DFT results

Hf0.5Zr0.5O2:Ga (Pca2₁, 12.5% cation-site substitution, 3.12% of O sites vacant for charge balance), clamped to the polar phase's (001) plane at +2% biaxial strain, in its own lowest orientation, one quasi-random Hf14Zr14Ga4O62 cell
functional: DFT (LDA)
remark: not checked against measurements; the polar phase is strongly distorted
relative energy (polar Pca2_1 film = 0): -13.7 meV per formula unit

tetragonal (P42/nmc) HfO2 with Gd on 12.5% of the cation sites and compensating vacancies on 3.12% of the O sites, clamped to the polar phase's (111) plane at +2% biaxial strain, in its own lowest orientation, one quasi-random Hf28Gd4O62 cell
functional: r2SCAN+rVV10
remark: this method missed its lab check; the tetragonal cell is distorted, and is tetragonal only on average
relative energy (polar Pca2_1 film = 0): -19.4 meV per formula unit

aluminum-doped tetragonal HfO2 (space group P42/nmc) with Al on 12.5% of its cation sites and compensating vacancies on 3.12% of its O sites, clamped to the polar phase's (111) plane at 0% biaxial strain, in its own lowest orientation, one quasi-random Hf28Al4O62 cell
functional: HSE06 on r2SCAN+rVV10 geometries
remark: the same calculation in r2SCAN+rVV10 missed its lab check; a more distorted form of the stress-free polar phase is lower; the tetragonal cell is distorted, and is tetragonal only on average
relative energy (polar Pca2_1 film = 0): -59.7 meV per formula unit

antipolar orthorhombic (Pbca) ZrO2 with Al on 6.25% of the cation sites and Ta on 6.25% of the cation sites, clamped to the polar phase's (001) plane at -2% biaxial strain, in its own lowest orientation, one quasi-random Zr28Al2Ta2O64 cell
functional: DFT (LDA)
remark: not checked against measurements
relative energy (polar Pca2_1 film = 0): -16.8 meV per formula unit

Hf0.5Zr0.5O2:Mg (Pca2₁, 6.25% cation-site substitution, 3.12% of O sites vacant for charge balance), clamped to the polar phase's (001) plane at -2% biaxial strain, in its own lowest orientation, one quasi-random Hf15Zr15Mg2O62 cell
functional: DFT (r2SCAN)
remark: not checked against measurements
relative energy (polar Pca2_1 film = 0): -25.1 meV per formula unit

gallium-doped tetragonal ZrO2 (space group P42/nmc) with Ga on 6.25% of its cation sites and compensating vacancies on 1.56% of its O sites, clamped to the polar phase's (111) plane at -1% biaxial strain, in its own lowest orientation, one quasi-random Zr30Ga2O63 cell
functional: DFT (PBEsol)
remark: the same calculation in r2SCAN+rVV10 missed its lab check; the polar phase is strongly distorted
relative energy (polar Pca2_1 film = 0): -10.4 meV per formula unit

lutetium-doped tetragonal ZrO2 (space group P42/nmc) with Lu on 6.25% of its cation sites and compensating vacancies on 1.56% of its O sites, clamped to the polar phase's (111) plane at 0% biaxial strain, in its own lowest orientation, one quasi-random Zr30Lu2O63 cell
functional: DFT (LDA)
remark: the same calculation in r2SCAN+rVV10 missed its lab check
relative energy (polar Pca2_1 film = 0): -12.9 meV per formula unit

monoclinic (P21/c) Hf0.5Zr0.5O2 with uncompensated vacancies on 3.12% of the O sites, clamped to the polar phase's (111) plane at +2% biaxial strain, in its own lowest orientation, one quasi-random Hf16Zr16O62 cell
functional: DFT (LDA)
remark: not checked against measurements
relative energy (polar Pca2_1 film = 0): -13.0 meV per formula unit

monoclinic (P21/c) Hf0.5Zr0.5O2 with Ba on 6.25% of the cation sites and compensating vacancies on 3.12% of the O sites, clamped to the polar phase's (001) plane at +2% biaxial strain, in its own lowest orientation, one quasi-random Hf15Zr15Ba2O62 cell
functional: DFT (r2SCAN)
remark: not checked against measurements
relative energy (polar Pca2_1 film = 0): -39.5 meV per formula unit

antipolar orthorhombic (Pbca) ZrO2 with La on 6.25% of the cation sites and compensating vacancies on 1.56% of the O sites, clamped to the polar phase's (001) plane at -3% biaxial strain, in its own lowest orientation, one quasi-random Zr30La2O63 cell
functional: DFT (PBEsol)
remark: not checked against measurements
relative energy (polar Pca2_1 film = 0): -66.9 meV per formula unit

ZrO2:Al (Pca2₁, 12.5% cation-site substitution, 3.12% of O sites vacant for charge balance), clamped to the polar phase's (111) plane at +2% biaxial strain, in its own lowest orientation, one quasi-random Zr28Al4O62 cell
functional: DFT (PBEsol)
remark: not checked against measurements; the polar phase is strongly distorted; the best-oriented polar phase is strongly distorted
relative energy (polar Pca2_1 film = 0): -0.5 meV per formula unit

antipolar orthorhombic Pbca Hf0.5Zr0.5O2 with 1.56% uncompensated O vacancies on the O sites, clamped to the polar phase's (001) plane at +2% biaxial strain, in its own lowest orientation, one quasi-random Hf16Zr16O63 cell
functional: DFT (LDA)
remark: not checked against measurements
relative energy (polar Pca2_1 film = 0): -23.8 meV per formula unit

polar orthorhombic (Pca21) Hf0.5Zr0.5O2 with Sr on 6.25% of the cation sites and compensating vacancies on 3.12% of the O sites, clamped to the polar phase's (001) plane at -2% biaxial strain, in its own lowest orientation, one quasi-random Hf15Zr15Sr2O62 cell
functional: DFT (r2SCAN)
remark: not checked against measurements
relative energy (polar Pca2_1 film = 0): -23.1 meV per formula unit

monoclinic P21/c HfO2 with 6.25% cation-site Sc doping and 1.56% of O sites vacant for charge compensation, clamped to the polar phase's (111) plane at -1% biaxial strain, in its own lowest orientation, one quasi-random Hf30Sc2O63 cell
functional: DFT (r2SCAN)
remark: not checked against measurements; the monoclinic phase is strongly distorted
relative energy (polar Pca2_1 film = 0): 8.4 meV per formula unit

monoclinic (P21/c) ZrO2 with La on 12.5% of the cation sites and compensating vacancies on 3.12% of the O sites, clamped to the polar phase's (001) plane at 0% biaxial strain, in its own lowest orientation, one quasi-random Zr28La4O62 cell
functional: DFT (PBEsol)
remark: not checked against measurements; the polar phase is strongly distorted
relative energy (polar Pca2_1 film = 0): -0.5 meV per formula unit